Computed values

Crystal & Space group & Theory & Remark & Energy of formation [eV/atom] & experiment \\
\hline
FeB-type TiSi & Pnma & r2SCAN & - & -0.80 & formation enthalpy = -0.853 eV/atom (298 K) \\
AgRuSrP & P4/nmm & MACE-MPA-0 (machine-learned potential) & - & -0.65 & - \\
Ni8Ru & I4/mmm & MACE-MPA-0 (machine-learned potential) & - & 0.04 & - \\
AuCu2RuLa4 & Pmm2 & LDA & doubtful: it includes the strain energy of another functional's geometry & -0.27 & - \\
NbZr3C2N2 & P-6m2 & r2SCAN & - & -1.33 & - \\
PbCdCs2O4 & P2/m & BLYP & doubtful: it includes the strain energy of another functional's geometry & -1.04 & - \\
Zn2SrRb2Se4 & C2/m & revTPSS & doubtful: it includes the strain energy of another functional's geometry & -1.22 & - \\
Sn3Ga3Ag2 & C222 & r2SCAN & - & 0.21 & - \\
PdTa3 & Pm-3n & MACE-MPA-0 (machine-learned potential) & - & -0.16 & - \\
Sn3Ba8GeP8 & P1 & PET-MAD-S 1.6 (machine-learned potential) & - & -1.01 & - \\
MoGe2 & P6222 & RPA@r2SCAN & - & -0.11 & - \\
CuTi3Hf3Te2 & P-62m & PBEsol & - & -0.36 & - \\
CaIrO3-type magnesium metasilicate & - & MACE-MPA-0 (machine-learned potential) & - & -2.70 & MgSiO3 (enstatite (α1), Pbca): formation enthalpy = -1550 kJ/mol (298 K) \\
BiBa2KO5 & Immm & MACE-MPA-0 (machine-learned potential) & - & -1.99 & - \\
Al3Ni7 & C2/m & PBEsol & - & -0.49 & - \\
HgZn2S3 & P1 & r2SCAN+D3(BJ) & - & -0.63 & - \\